Simulation summary

Q: What does B2GP-PLYP-D3(BJ)//ωB97X-D3(BJ) give for F⁺ fragment ion production via e⁻ + ReOF5 → ReOF4 + F⁺ + 2e⁻ in the gas phase (remark: not checked against measurements)?
A: The thermochemical threshold energy at 0 K is 20.27 eV.

Q: What does ωB97M-V//ωB97X-D3(BJ) give for the gas-phase EI fragmentation AlCl2(NC4H8) + e⁻ → [AlCl(NC4H8)]⁺ + Cl + 2e⁻ (ligand: pyrrolidino) (remark: not checked against measurements)?
A: The thermochemical threshold energy at 0 K is 12.04 eV.

Q: What does r2SCAN-D4//ωB97X-D3(BJ) give for the gas-phase dissociative ionization e⁻ + Pt(MeCp)Me3 → PtMe3 + MeCp⁺ + 2 e⁻ (remark: not checked against measurements; a ground state's spin is unsure)?
A: The thermochemical threshold energy at 0 K is 10.83 eV.

Task: estimate the ωB97M-V//ωB97X-D3(BJ) result for the gas-phase ion-pair formation e⁻ + InMe2(OSiH3) → InMe(OSiH3)⁺ + CH3⁻ + e⁻ (remark: not checked against measurements).
Answer: thermochemical threshold energy at 0 K 9.36 eV

Task: estimate the ωB97M-V//ωB97X-D3(BJ) result for the gas-phase dissociative ionization e⁻ + SnMe3(GeH3) → SnMe2(GeH3)⁺ + CH3 + 2 e⁻ (remark: not checked against measurements).
Answer: thermochemical threshold energy at 0 K 9.32 eV

Task: estimate the PBE0-D3(BJ)//ωB97X-D3(BJ) result for the gas-phase DEA channel Ga(GeH3)Cl2 + e⁻ → GaCl2 + GeH3⁻ (remark: not checked against measurements).
Answer: thermochemical threshold energy at 0 K 1.21 eV

Q: What does r2SCAN-D4//ωB97X-D3(BJ) give for the gas-phase dissociative ionization e⁻ + Hf(NEt2)3 → Hf(NEt2)2 + NEt2⁺ (rearranged) + 2 e⁻ (remark: not checked against measurements)?
A: The thermochemical threshold energy at 0 K is 9.38 eV.

Q: What does B2GP-PLYP-D3(BJ)//ωB97X-D3(BJ) give for the gas-phase dissociative electron attachment e⁻ + GaMe(OH2) → Ga(OH2) + CH3⁻ (remark: not checked against measurements)?
A: The thermochemical threshold energy at 0 K is 2.69 eV.